Simulation summary

S substituting for Si in atomic layer 2 of the interface between amorphous Ti₀.₅₀Si₀.₅₀ and Si (site 3, coordinated by 3 Ti and 3 Si, sample 11) / r2SCAN / volume added by the dopant 3.36 Å³ / energy left once the dopant is taken out 0.00075 eV / volume change left once the dopant is taken out, in size 0.061 Å³
a (10-15) grain boundary in Ru with C in hole 1 and C in hole 3 and O for its tight atom / r2SCAN (our DFT code, on a learned potential's structure, mesh ang: 32) / segregation energy per defect -1.42 eV / boundary energy -0.1 J/m²
Σ13(510) copper grain boundary in its second structural variant / LDA (SIESTA, unrelaxed, basis: double-ζ polarised, mesh ang: 28, transmission mesh ang: 130) / specific resistance 0.146 fΩ m²
insertion reaction of SiCl(OH) with the H₃Si–SiH₃ σ bond / CCSD(T) at the basis limit / insertion barrier 102.45 kJ/mol / reaction energy -116.33 kJ/mol / singlet-triplet gap of the attacker 261.64 kJ/mol
O* on strained Fe(110) (ε = +3%) / r2SCAN (our DFT code, four layers) / O adsorption energy at 1/4 ML -3.76 eV
Si jump along O–Si(IV)–O around site 12 (123° and 154° Si–O–Si angles) in structural model A of a-SiO₂ / PET-MAD (a learned potential) / energy change in the hop 1.46 eV
Ru (10-11) grain boundary with N at interstitial site 2 and C at interstitial site 3 / r2SCAN / segregation energy per defect -0.68 eV / boundary energy -1.09 J/m² / excess volume 0.969 Å
a Σ5(210) grain boundary in Ir with Cl for its roomy atom / r2SCAN / segregation energy per defect -2.27 eV / boundary energy -0.57 J/m² / excess volume 1.73 Å / specific resistance 0.802 fΩ m²
O/Rh(111) after exposure to 30 L of O₂ at 200 K / the mean of r2SCAN and BEEF-vdW / adsorption energy of the last O atoms -1.39 eV / mean O adsorption energy -1.78 eV
(10-15) GB in Ru (model 2) / LDA (CP2K, unrelaxed, basis: double-ζ polarised, grid ry: 600, mesh ang: 28, reach ang: 12, transmission mesh ang: 130) / specific resistance 0.652 fΩ m²
a Σ27(115) grain boundary in Cu with O for its roomy atom, in a 3-fold cell / r2SCAN / segregation energy per defect -0.0500 eV / boundary energy 0.79 J/m² / excess volume 0.562 Å / specific resistance 0.379 fΩ m²
B dopant occupying Si site 2 in the film of an a-Ti₀.₅₀(Si,Ge)0.50-on-Si₀.₅Ge₀.₅ contact (coordination 2 Ti + 3 Ge + 2 Si, sample 1) / HSE06 with spin–orbit coupling / segregation energy from the bulk -0.76 eV / shift of the electron barrier 0.168 eV
interstitial carbon occupying a film void with no near neighbours (site 1) in model 4 of the amorphous Ti₀.₃₃Si₀.₆₇-on-silicon contact / r2SCAN (VASP, relaxed) / segregation energy from the bulk 0.87 eV / shift of the electron barrier -0.097 eV / volume added by the dopant -4.27 Å³
a Σ11(332) grain boundary in Cu with O in hole 1 and S for its tight atom / r2SCAN / segregation energy per defect -0.5 eV / excess volume 0.841 Å
interstitial C in the amorphous film of an a-Co₀.₅₀Si₀.₅₀/Si contact (site 1, coordinated by 3 Si, sample 1) / r2SCAN / volume added by the dopant 2.30 Å³ / energy left once the dopant is taken out 0.032 eV / volume change left once the dopant is taken out, in size 0.89 Å³
O/Cu(1 ML)/Ir(111) (ε = -2%) / HSE06 (VASP, free layers: 2, layers: 4) / O adsorption energy at 1/4 ML -1.36 eV / change in work function at 1/4 ML 1.08 eV
O* on strained Al(111) (ε = -2%) / the mean of r2SCAN and BEEF-vdW / O adsorption energy at 1/4 ML -4.39 eV / O adsorption energy from 1/4 to 1/2 ML -4.59 eV / upright O vibration at 1/4 ML 403 cm⁻¹ / energy of swapping the top two layers under oxygen 0.00 eV/atom
a-Ti₀.₅₀Ge₀.₅₀/Ge (contact sample 1, dopant: B_Ge, plane 3, site 2, NN: 4 Ge) / HSE06 with spin–orbit coupling / segregation energy from the bulk -0.16 eV / shift of the electron barrier 0.420 eV
O₂ on a Rh monolayer on Ru(0001) with 3/4 ML of preadsorbed O / r2SCAN (VASP) / O2 dissociation barrier 1.33 eV / O2 dissociative adsorption energy -0.73 eV / work function before O2 arrives 6.37 eV
chemisorbed O on 1 ML V/W(110) / the mean of r2SCAN and BEEF-vdW / O adsorption energy at 1/4 ML -5.40 eV / O adsorption energy from 1/4 to 1/2 ML -4.91 eV / O adsorption energy from 1/2 to 1 ML -3.99 eV / change in work function at 1/4 ML -0.10 eV / upright O vibration at 1/4 ML 480 cm⁻¹ / energy of swapping the top two layers under oxygen 0.57 eV/atom
P for Si in the film (site 1, with 1 Ni and 3 Si as neighbours) at a contact of amorphous Ni0.50Si0.50 on Si, sample 3 / HSE06 with spin–orbit coupling / segregation energy from the bulk -1.07 eV / shift of the electron barrier -0.114 eV
a (11-21) grain boundary in Ru with O in hole 1 and C for its roomy atom and S for its tight atom / LDA (CP2K, on a learned potential's structure) / specific resistance 1.242 fΩ m²
Ga substituting for Ge in an amorphous Ti₀.₆₂(Si,Ge)0.38 contact film on Si₀.₅Ge₀.₅ (sample 4, site 6, 7 Ti and 2 Si neighbors) / a tunnelling model on HSE06 with spin–orbit coupling / log10 of the contact resistivity in Ω cm² -8.88
O/Cu(1 ML)/Rh(111) (ε = -1%) / the mean of r2SCAN and BEEF-vdW / O adsorption energy at 1/4 ML -1.92 eV / energy of swapping the top two layers under oxygen -0.002 eV/atom
O* on strained V(110) (ε = +0.5%) / PET-MAD (a learned potential) / O adsorption energy at 1/4 ML -6.43 eV / O adsorption energy from 1/4 to 1/2 ML -5.74 eV / O adsorption energy from 1/2 to 1 ML -4.79 eV / upright O vibration at 1/4 ML 532 cm⁻¹
insertion reaction AlCl + H₃CH₂Si–Cl → H₃CH₂Si–AlCl–Cl / CCSD(T) at the basis limit / binding energy of the complex 14.46 kJ/mol / insertion barrier 76.88 kJ/mol / reaction energy -122.68 kJ/mol
Al for Si in plane 5 (site 1, with 1 Ge and 3 Si as neighbours) at a contact of amorphous Ti0.33(Si,Ge)0.67 on Si0.5Ge0.5, sample 4 / r2SCAN (VASP, unrelaxed, k points: 4) / segregation energy from the bulk -0.16 eV / shift of the electron barrier 0.897 eV
a-Pt₀.₅₀Si₀.₅₀/Si (contact sample 2, dopant: P_Si, plane 2, site 4, NN: 4 Si) / r2SCAN (our DFT code, on VASP's structure, spin orbit: False) / segregation energy from the bulk -0.93 eV / shift of the electron barrier -0.404 eV
P substituting for Ge in an amorphous Ti₀.₃₃(Si,Ge)0.67 contact film on Si₀.₅Ge₀.₅ (sample 3, site 3, 4 Ti and 2 Si neighbors) / r2SCAN / volume added by the dopant -2.76 Å³ / energy left once the dopant is taken out 0.0011 eV / volume change left once the dopant is taken out, in size 0.33 Å³
a Σ5(210) grain boundary in Cu with C in hole 1 / r2SCAN (CP2K, on a learned potential's structure, mesh ang: 28, transmission mesh ang: 130) / specific resistance 0.621 fΩ m²
Sb-doped a-Ti₀.₅₀(Si,Ge)0.50/Si₀.₅Ge₀.₅ contact stack (wide sample 4, dopant occupying Ge site 6 in the film, next to 5 Ti, 1 Ge and 1 Si) / r2SCAN (VASP, relaxed) / segregation energy from the bulk -0.79 eV / shift of the electron barrier 0.004 eV / volume added by the dopant 4.71 Å³
B substituting for Si in atomic layer 1 of the interface between amorphous Hf₀.₅₀Si₀.₅₀ and Si (site 2, coordinated by 1 Hf and 3 Si, sample 4) / r2SCAN (our DFT code, unrelaxed, k points: 4, spin orbit: False) / segregation energy from the bulk -0.66 eV / shift of the electron barrier 0.053 eV